{"formula": "Cu(111) (clean surface)", "case": "tetrakis(dimethylamido)hafnium adsorbed on a full inhibitor layer of benzenethiol (bound by PhSH → C6H5S* + ½ H2; 5.4 per nm²), lateral cell area: 1.48 nm²", "xc": "r²SCAN+rVV10", "smallest separation between an N atom of the molecule and an H atom of an inhibitor [Å]": 2.51, "z(Hf, precursor) − z(top heavy atom, undisturbed layer) [Å]": 4.1, "total Bader charge of the adsorbed molecule [e]": 0.02}
{"formula": "bare W(110)", "case": "tetrakis(dimethylamido)hafnium adsorbed on a full inhibitor layer of butyl(dimethylamino)dimethylsilane (bound by SiMe2(nBu)(NMe2) → SiC8H20N* + ½ H2; 2.0 per nm²), less one molecule per cell,, 1.48 nm² cell", "xc": "r²SCAN+rVV10", "smallest separation between an N atom of the molecule and an H atom of an inhibitor [Å]": 2.44, "z(Hf, precursor) − z(top heavy atom, undisturbed layer) [Å]": 1.6, "total Bader charge of the adsorbed molecule [e]": -0.02}
{"formula": "Ru(0001) (clean surface)", "case": "(cyclopentadienyl)tris(dimethylamido)hafnium adsorbed on a full inhibitor layer of HCOOH (bound by HCOOH → CHO2* + ½ H2; 7.6 per nm²), lateral cell area: 1.57 nm²", "xc": "r²SCAN+rVV10", "smallest separation between an N atom of the molecule and an H atom of an inhibitor [Å]": 2.24, "z(Hf, precursor) − z(top heavy atom, undisturbed layer) [Å]": 3.9, "total Bader charge of the adsorbed molecule [e]": 0.04}